DFT results

[r2SCAN meta-GGA] tetragonal RuCu₂Al₆ (I4/mmm, No. 139): average DOS within approximately ±0.2 eV of the Fermi level = 0.409 states/eV per atom
[WC] hexagonal ScTaCO (P-6m2, No. 187): average DOS within approximately ±0.2 eV of the Fermi level = 0.153 states/eV per atom
[r2SCAN meta-GGA] rhombohedral PbGeCSi (R3m, No. 160): average DOS within approximately ±0.2 eV of the Fermi level = 0.353 states/eV per atom, average electron speed at the Fermi level = 9.558 10⁵ m/s
[DFT (PBE)] rock salt TiN, +1.2% (001) biaxial strain: average DOS within approximately ±0.2 eV of the Fermi level = 0.438 states/eV per atom, average electron speed at the Fermi level = 6.840 10⁵ m/s, strain energy per atom = 5.136 meV/atom, ⟨σ_∥⟩ (tension positive) = 7.056 GPa
[DFT (PBEsol)] Co3Au3Al2 (Fmmm): average DOS within approximately ±0.2 eV of the Fermi level = 0.879 states/eV per atom, spin polarisation of the electronic states near the Fermi level = -73.45 %, largest on-site spin moment = 1.212 Bohr magnetons
[DFT (PBEsol)] tetragonal RbN₂ (I4/mmm, No. 139): average DOS within approximately ±0.2 eV of the Fermi level = 0.640 states/eV per atom, average electron speed at the Fermi level = 3.412 10⁵ m/s, elastic tensor component C11 = 24.62 GPa, elastic tensor component C12 = 28.57 GPa, elastic tensor component C13 = 0.64 GPa, elastic tensor component C33 = 100.5 GPa
[optB88-vdW] orthorhombic CoCuGeSi (Pmc2₁, No. 26), +1.2% uniaxial deformation along [010]: average DOS within approximately ±0.2 eV of the Fermi level = 0.331 states/eV per atom
[DFT-LDA] FeCoPt2B4 (Pm), +1.6% biaxial strain in the (100) plane (remark: doubtful: the average over energy may be far from the value at the Fermi level itself, and can even change the other way): average DOS within approximately ±0.2 eV of the Fermi level = 0.253 states/eV per atom
[rev-vdW-DF2] hexagonal TiMoS₄ (P-6m2, No. 187) (remark: doubtful): average DOS within approximately ±0.2 eV of the Fermi level = 0.188 states/eV per atom
[DFT (PBEsol)] tetragonal Ta₂S₅ (I4/mmm, No. 139): average DOS within approximately ±0.2 eV of the Fermi level = 0.423 states/eV per atom, relative energy vs. the Pmm2 polymorph = 172.8 meV/atom
[PBE+D3(BJ)] monoclinic GaNbSe₄ (P2/m, No. 10), +1.6% (100) biaxial strain: average DOS within approximately ±0.2 eV of the Fermi level = 0.356 states/eV per atom, strain energy per atom = 3.144 meV/atom, ⟨σ_∥⟩ (tension positive) = 1.453 GPa
[DFT (PBE)] trigonal MnFe₂Co (P3m1, No. 156): average DOS within approximately ±0.2 eV of the Fermi level = 1.310 states/eV per atom, average electron speed at the Fermi level = 2.807 10⁵ m/s
[DFT (PBEsol)] cubic Ba₂PrSbO₆ (Fm-3m, No. 225), +2.4% biaxial strain in (110), no Poisson relaxation (remark: doubtful: the average over energy may be far from the value at the Fermi level itself, and can even change the other way): average DOS within approximately ±0.2 eV of the Fermi level = 0.576 states/eV per atom
[MS2] Nb2Cu3Ag (R-3m): average DOS within approximately ±0.2 eV of the Fermi level = 1.639 states/eV per atom
[DFT (PBE)] C40 HfSn₂, +2.4% biaxial strain in (0001), no Poisson relaxation: average DOS within approximately ±0.2 eV of the Fermi level = 0.443 states/eV per atom, ⟨σ_∥⟩ (tension positive) = 4.366 GPa
[WC] rock-salt ScN (Fm-3m): average DOS within approximately ±0.2 eV of the Fermi level = 0.028 states/eV per atom, VRH shear modulus G = 167.5 GPa, Young's modulus (Voigt–Reuss–Hill average) = 398.1 GPa, elastic tensor component C11 = 429.2 GPa, elastic tensor component C12 = 104.4 GPa, elastic tensor component C44 = 171.1 GPa
[DFT-LDA] fcc Ir (Fm-3m, No. 225), +1.5% (111) biaxial strain: average DOS within approximately ±0.2 eV of the Fermi level = 0.922 states/eV per atom, average electron speed at the Fermi level = 7.862 10⁵ m/s, strain energy per atom = 15.91 meV/atom, ⟨σ_∥⟩ (tension positive) = 11.86 GPa
[SCAN] rhombohedral Hg₂SSe (R-3m, No. 166): average DOS within approximately ±0.2 eV of the Fermi level = 0.461 states/eV per atom, average electron speed at the Fermi level = 5.472 10⁵ m/s
[DFT-LDA] orthorhombic TaW₂MoP₄ (Pmm2, No. 25): average DOS within approximately ±0.2 eV of the Fermi level = 0.403 states/eV per atom
[SCAN] trigonal TiMoCN (P3m1, No. 156), -1% uniaxial deformation along [0001]: average DOS within approximately ±0.2 eV of the Fermi level = 0.841 states/eV per atom, average electron speed at the Fermi level = 2.712 10⁵ m/s
[DFT (PBE)] CsCl-type LaZn (Pm-3m, No. 221): average DOS within approximately ±0.2 eV of the Fermi level = 1.066 states/eV per atom, average electron speed at the Fermi level = 4.025 10⁵ m/s
[DFT (PBE)] IrSi (F-43m), at 12 GPa: average DOS within approximately ±0.2 eV of the Fermi level = 0.339 states/eV per atom, average electron speed at the Fermi level = 9.041 10⁵ m/s
[DFT (PBEsol)] hexagonal Ti₂NBr (P-6m2, No. 187), +1% (0001) biaxial strain: average DOS within approximately ±0.2 eV of the Fermi level = 0.588 states/eV per atom, average electron speed at the Fermi level = 2.964 10⁵ m/s, strain energy per atom = 2.947 meV/atom, ⟨σ_∥⟩ (tension positive) = 3.534 GPa
[optB88-vdW] trigonal TaNbS₃Se (P3m1, No. 156), +1.6% biaxial strain in (0001), no Poisson relaxation: average DOS within approximately ±0.2 eV of the Fermi level = 0.876 states/eV per atom